Simulation summary

PET-OMAD-S (machine-learned potential) predicts that Y6Cu2ZnAg3 (I4mm, #107) has an aggregate shear-wave velocity V_S of 2.111 km/s and a Debye temperature Θ_D from the average sound velocity of 251.7 K. SevenNet-l3i5 (machine-learned potential) predicts that a lead-for-indium substitution (4-fold site) in MgLa2Zn4In3 (C222, #21) (1 out of 9) has a substitution energy E_sub of 0.3 eV. DFT (PBEsol) predicts that a tin-for-lead substitution in Cs2PbCrCl6 (I4/m, #87) (1 out of 4) has a density of states within about 0.4 eV of the Fermi energy of 0.202 states/eV per atom, a spin polarisation near the Fermi level of 100 %, a total spin magnetic moment of the cell of 16 μ_B and a highest spin magnetic moment among all atomic sites of 3.441 μ_B. hybrid DFT (HSE06) predicts that zinc tungsten oxide (P21/c, #14) has a minimum atomic pair distance r_min of 1.845 Å. DFT (LDA) gives CoCu5 (Pm, #6) a density of states within about 0.4 eV of the Fermi energy of 0.675 states/eV per atom, a spin polarisation near the Fermi level of -43.23 % and a highest spin magnetic moment among all atomic sites of 1.300 μ_B. TPSS predicts that strontium carbonate(010) (P21/m, #11) (d_slab = 5.1 Å) has an ionization potential of 6.2 eV. r2SCAN+SOC gives a neutral germanium-on-zinc antisite defect (8-fold site) in Ru4Zn2SnGe (P4/mmm, #123) (32-atom supercell) a density of states within about 0.4 eV of the Fermi energy of 0.791 states/eV per atom. vdW-DF-cx predicts that antimony oxysulfide(110) (Cmc21, #36) (d_slab = 11.1 Å) (remark: doubtful: it includes the strain energy of another functional's geometry) has a surface energy γ of 0.7 J/m². HSE06+D3 gives a freestanding sheet of MgPSe3 (R-3, #148) (3 monolayers) a nearest-neighbor distance averaged over all atoms of 2.293 Å, a thickness between the outermost atoms of 16.99 Å and an average layer-to-layer distance of 6.787 Å. HSE12s gives Sr3Al2Sn2(100) (Immm, #71) (d_slab = 11.1 Å) (remark: doubtful: it includes the strain energy of another functional's geometry) a surface energy γ of 0.9 J/m². MS-PBEl gives lithium hexafluorostannate(001) (P42/mnm, #136) (d_slab = 9.2 Å) an E_vac − E_CBM of 2.7 eV. hybrid DFT (HSE06) gives the (100) surface of PdCuIn4 (I422) (13.2 Å film) a density of states within about 0.2 eV of the Fermi energy of 0.381 states/eV per atom. DFT (r2SCAN) gives ZrPt4Au4 (I4/mmm, #139) a heat of formation of -0.4 eV/atom. r2SCAN+D3(BJ) predicts that TaNb2WS2O6 (Cm, #8) has a crystal density of 6.842 g/cm³, a nearest-neighbor distance averaged over all atoms of 2.104 Å, a lattice parameter along the a axis of 22.45 Å, a lattice parameter b of 3.011 Å, a c-axis length of 5.228 Å and a conventional-cell β of 102.5 °. r2SCAN+rVV10 gives cobalt monogermanide (Pnma, #62) a density of states within about 0.2 eV of the Fermi energy of 0.723 states/eV per atom. Hartree-Fock gives a neutral vacancy on the gallium sublattice in GaAl5As2Sb4 (P3m1, #156) (48-atom supercell) (remark: doubtful) a total spin magnetic moment of the cell of 0.500 μ_B and a highest spin magnetic moment among all atomic sites of 0.173 μ_B.